Simulation summary

Compound & Space group & Case & Method & Remark & Result \\
\hline
amorphous Ta2O5 with 4.7 OH/nm² & - & reaction O-H* + MoOCl4 → O-MoOCl3* + HCl, 1.27 nm² cell & optB88-vdW//r2SCAN+rVV10 & r2SCAN+rVV10 missed its lab check on barriers; a lower path may exist; a proton moves first, over the path's highest saddle; one patch of a glass that a learned potential made; other bonds change too; the slab has a lower form & transition-state energy (relative to the separated reactants, after a proton's move) -1.40 eV \\
amorphous indium zinc oxide with an atomic In:Zn ratio of 5:1 & - & In atom (neighbours O at 2.03, 2.09, 2.11, 2.26 and 2.28 Å; nearest metal In at 2.99 Å; 2.39 Å from the defect) at interstitial H (charge +1; as a hydroxyl; nearest metals In at 2.4 Å, Zn at 2.5 Å, In at 2.6 Å, Zn at 2.9 Å and In at 3.2 Å) & LAK on r2SCAN geometries & such values missed their lab check, which had only other elements; a learned potential made the glass & quadrupole coupling C_Q of ¹¹⁵In 311 MHz; field-gradient asymmetry η 0.29 \\
gaseous GaMe2(OtBu)⁺ & - & doublet, cation of: (tert-butoxo)dimethylgallium & ωB97X-D3(BJ) & - & Ga-C distance (center to ligand) 1.928 Å; Ga-O distance 1.995 Å; C-Ga-C angle 150 degrees; smallest C-Ga-O angle 104 degrees; largest C-Ga-O angle 106 degrees \\
nitrogen incorporated in place of oxygen in an amorphous In-Ga-O network (In-to-Ga ratio of 1 to 1) & - & at an O site originally bonded to Ga at 2.02 Å, In at 2.09 Å, In at 2.17 Å, In at 2.33 Å & HSE06 (relaxed in HSE06) & a learned potential made the glass; not checked against measurements, and a related check on crystals missed; one site in one model & transition level below conduction band (+1/0) 1.23 eV; transition level below conduction band (0/-1) 1.77 eV; transition level above valence band (+1/-1) 1.40 eV; transition level above valence band (+1/0) 1.67 eV; transition level above valence band (0/-1) 1.13 eV \\
4H-SiC & P63mc & Zn on C's site, on the 2b site with 4 Si neighbours at a mean 1.88 Å & DD-RSH-CAM & - & zero phonon line (hole capture at charge 0) 1.82 eV; relaxation energy (hole capture at charge 0) 0.30 eV; mean phonon energy (hole capture at charge 0) 82 meV; lower bound on the Huang Rhys factor (hole capture at charge 0) 3.6; classical barrier to nonradiative capture (hole capture at charge 0) 1.94 eV; emission peak if radiative (hole capture at charge 0) 1.52 eV \\
the reactant complex of the gas-phase abstraction Ru(EtCp)(dmpd) + OH → Ru(cyclo[C(CHCH3)CHCHCHCH])(dmpd) + H2O & - & doublet; dmpd: 2,4-dimethylpentadienyl & PW6B95-D3(BJ)//ωB97X-D3(BJ) & not checked against measurements & enthalpy at 298 K relative to the separated reactants -53.0 kJ/mol \\
the reaction CHCCH* → CHC* + CH* on Mo(110) & - & - & optB88-vdW//rev-vdW-DF2 & the same calculation in rev-vdW-DF2 missed its lab check & activation barrier from the adsorbed reactant 0.51 eV \\
the reaction RuF* → Ru* + F* on Ru(0001) precovered with 9.8 NH per nm² & - & 1.02 nm² cell & harmonic transition-state theory on rev-vdW-DF2 & this method missed its lab check on clean surfaces' barriers; the layer rearranges into a higher form than its reference, and a lower one may exist; the barrier may be too high, as the path starts above the reactants' lowest state & log10 of the backward rate constant in s⁻¹ (300 °C, per site at unit coverages) 6.8 \\